Simulation summary

Calculations on a freestanding (210)-oriented brookite (Pbca) TiO₂ film 3 cation layers thick (indexed on a 9.2 × 5.4 × 5.1 Å cell, bare) with r2SCAN+rVV10 (remark: not checked against measurements; these methods wrongly put other TiO2 phases below rutile) yield an energy above the bulk P42/mnm rutile phase of 391.2 meV per cation and a ΔE_bulk of the parent crystal vs. rutile (P42/mnm) of -15.8 meV per cation.